Calculated properties

r2SCAN+rVV10 predicts that the (1 0 0) facet of defect chalcopyrite cadmium selenogallate (terminated by Se over Se and CdGa2) has an outer atoms move out from slab middle (Se) of 0.17 Å.

r2SCAN+U+rVV10 gives the (1 0 1) facet of Rb3Mn2Cl7 (I4/mmm, No. 139) (terminated by half a plane of Cl over MnCl, Cl and Rb) an outer atoms move out from slab middle (Cl) of 0.10 Å.

r²SCAN gives the (1 0 -1) facet of Zr2NiP (P2_1/m, No. 11) (terminated by NiP over 2 Zr) an outer atoms move out from slab middle (Ni) of -0.21 Å and an outer atoms move out from slab middle (P) of -0.16 Å.

r²SCAN predicts that the (1 0 0) facet of cubic hafnium vanadate (Pa-3, No. 205) (terminated by O over V) has an outer atoms move out from slab middle (O) of -0.14 Å.